Calculated properties

Calculations on the band of the antisymmetric deformation of CH3 bonded to O (6 modes per cell) at the reacting site before the step O-Hf(OMe)3* + H2O → O-Hf(OH)(OMe)2* + MeOH (earlier: Hf(OMe)4 monomer binds at O-H and loses OMe as MeOH) on low-cristobalite SiO2(101) (single-silanol coverage: 4.9 nm⁻²) (1.6 nm² per periodic cell) with r²SCAN+rVV10 (remark: not checked against measurements) yield an infrared intensity (per cell, field normal to the surface) of 9.9 km/mol. With DFT-r2SCAN, we obtain for In at the (10-13)[1-210] symmetric tilt grain boundary in hcp Ru (most stable site, one solute atom per 0.67 nm²) a shortest In-Ru distance from the solute of 2.78 Å, a Bader charge of the In solute of 0.57 e and a Voronoi volume of the In solute of 15.9 Å³. Calculations on Si-Si bond cleavage in SiH(SiH3)2-SiH3 (a cluster model of silicon) by HF2⁻ in aqueous solution (2 additional explicit water molecules, 1 M etchant, associative pathway, not the lowest path found) with DLPNO-CCSD(T)/CBS//B3LYP-D4 plus ωB97M-V/SMD solvation (remark: this method missed its lab check) yield a Gibbs energy barrier at 25 °C (largest rise from the reactants or any minimum reached first) of 119.5 kJ/mol. Calculations on the F_O-Nb_Hf complex in monoclinic HfO2 (charge -1, spin 1/2, on the O site with 3 Hf at a mean 2.08 Å, about C1 symmetry, nucleus: Hf with 7 O at 2.01 to 2.29 Å, 4.01 Å from the atom with the most spin) with r²SCAN on HSE06 geometries (remark: this charge is never the stable one) yield a net spin on the atom (in its Voronoi cell) of 0.005 electrons. With r²SCAN+rVV10, we obtain for Cl_Se–V_Se complex with both defects in the same Se plane of free-standing monolayer 2H-MoSe2 (remark: not checked against measurements) a formation energy when neutral (from Cl2 gas and solid Se) of 3.00 eV. Calculations on the B_Al-N_i complex in wurtzite AlN (charge +2, Cs symmetry, local vibrational mode: the 3rd highest of 5) with DFT-r2SCAN yield a share of the mode's kinetic energy (on the defect's B) of 0.27, a share of the mode's kinetic energy (on an N 1.47 Å from the defect's B, the higher in share of 2 such) of 0.19, a share of the mode's kinetic energy (on an N 1.47 Å from the defect's B, the lower in share of 2 such) of 0.19, a share of the mode's kinetic energy (on the defect's N) of 0.14, a share of the mode's kinetic energy (on an N 1.42 Å from the defect's N, the higher in share of 2 such) of 0.08 and a share of the mode's kinetic energy (on an N 1.42 Å from the defect's N, the lower in share of 2 such) of 0.07. With harmonic transition-state theory on rev-vdW-DF2, we obtain for the reaction Rh(MeCp)(chd)* → Rh(cyclo[C(CH2)CHCHCHCH])(chd)* + H* on Rh(211) precovered with 7.9 NH per nm² (1.78 nm² cell, chd: 1,3-cyclohexadiene) (remark: this method missed its lab check on clean surfaces' barriers; may be too fast, as any rise to the separated fragments isn't counted) a log10 of the forward rate constant in s⁻¹ (200 °C) of -3.2, a log10 of the forward rate constant in s⁻¹ (300 °C) of -0.6, a log10 of the forward rate constant in s⁻¹ (400 °C) of 1.2 and a log10 of the reaction probability per collision from the gas (300 °C, if the layer doesn't block it) of -9.9. With RPBE//rev-vdW-DF2, we obtain for the reaction Mo(CH2CHCH2)Cp(CO)2* + O* → Mo(CH2CHCH2)(CO)2* + cyclo[CH(O)CHCHCHCH]* on Mo(110) precovered with 9.1 O per nm² (slab cell with a surface area of 1.75 nm²) (remark: the layer rearranges into a higher form than its reference, and a lower one may exist; the clean surface's value is doubtful; the barrier may be too low, as DFT didn't follow the whole path; only an estimate, as no saddle converged; the clean surface's cell may differ in width; it binds differently on the clean surface) an energy of the transition state less that on the clean surface, both relative to the gas of 2.85 eV. Calculations on an O vacancy in amorphous InGaZnO4 of low density (4.75 g/cm³) (mean over sites) with r²SCAN + transition-state theory (remark: a learned potential made the glass; not checked against measurements) yield a log10 of the lowest-barrier hop's rate per second (charge +2, the vacancy moves, at 100 °C) of 3.1, a log10 of the lowest-barrier hop's rate per second (charge +2, the vacancy moves, at 250 °C) of 5.9 and a log10 of the lowest-barrier hop's rate per second (charge +2, the vacancy moves, at 400 °C) of 7.4. Calculations on an O vacancy near the interface of amorphous HfO2 on one-layer WSe2 (6.3 Å into the amorphous HfO2 from interface 1, total charge 0, reaction: among the atoms of the O vacancy + H2, a step that breaks Hf-O, Hf-O, Hf-O and Hf-H and forms Hf-H and Hf-O) with HISS (remark: one path at one site in one model; the start differs between HSE06 and r2SCAN; not checked against measurements) yield a reaction energy (final less initial state) of -0.08 eV. Calculations on a defect pair of a boron-for-silicon substitution and a vanadium-for-silicon substitution in 4H-SiC (4H polytype, charge -1, spin 1/2, on the hexagonal site of Si and the quasi-cubic site of Si, about C1 symmetry, nucleus: B with 4 C at 1.73 to 1.79 Å, part of the defect, 3.0 Å from the atom with the most spin) with DFT-HSE06 (remark: in a test radical the isotropic part was over 25% off the all-electron value) yield a principal ¹¹B hyperfine value (smallest in size) of 17.3 MHz, a principal ¹¹B hyperfine value (middle in size) of 17.7 MHz, a principal ¹¹B hyperfine value (largest in size) of 22.6 MHz and a core-polarization part of the isotropic ¹¹B hyperfine coupling of -0.97 MHz. With rev-vdW-DF2, we obtain for the reaction ZrCp2Cl2* → Zr(cyclo[CCHCHCHCH])CpCl2* + H* on Si-terminated ZrSi2(021) (axes c < a < b) (remark: this method puts whole depositions too far uphill) a reaction energy (each species adsorbed separately) of -0.93 eV. With HSE06 on r²SCAN geometries, we obtain for a Ga atom (bonded to 4 O; 2.25 Å from the defect) at interstitial H (charge -1; as a hydroxyl; nearest metals Ga at 2.3 Å, In at 2.6 Å, In at 2.8 Å, In at 2.8 Å and Ga at 3.0 Å) in amorphous In-Ga-Zn oxide (In:Ga:Zn = 3:1:2) (remark: such values missed their lab check; a learned potential made the glass; it may ionize in a larger cell; metals trap two of the electrons, and in HSE06 such forms are almost never as stable as charge +1) a quadrupole coupling C_Q of ⁷¹Ga of -17.1 MHz. With PBE0-D3(BJ)/SMD//B3LYP-D4, we obtain for the aqueous oxidation of the Si-Si bond of SiF3-SiH2PH2 (a cluster model of phosphorus-doped silicon) by H2O2 (3 further explicit waters, etchant at 1 mol/L, multistep oxidation) (remark: this method missed its lab check) a Gibbs energy barrier at 25 °C (largest rise from the reactants or any minimum reached first) of 41.9 kJ/mol and a log10 of the Eyring rate per bond in s⁻¹ (25 °C, 1 mol/L of etchant) of 5.5. Calculations on Bi_3 on Si(111):CH3, one CH3 per outermost Si atom (before reaction with the surface) with DFT-PBEsol (remark: the same calculation in r2SCAN+rVV10 missed its lab check) yield an energy of the heaped or upright form less the flat-lying form of 0.03 eV. With harmonic transition-state theory on optB88-vdW//rev-vdW-DF2, we obtain for the reaction CCCH2CHC(O)O* → CCCH2CC(O)O* + H* on Ir(100) (remark: the same calculation in rev-vdW-DF2 missed its lab check on barriers) a log10 of the forward rate constant in s⁻¹ (200 °C) of 9.0, a log10 of the forward rate constant in s⁻¹ (300 °C) of 9.9, a log10 of the forward rate constant in s⁻¹ (400 °C) of 10.5 and a log10 of the backward rate constant in s⁻¹ (300 °C, per site at unit coverages) of 6.5.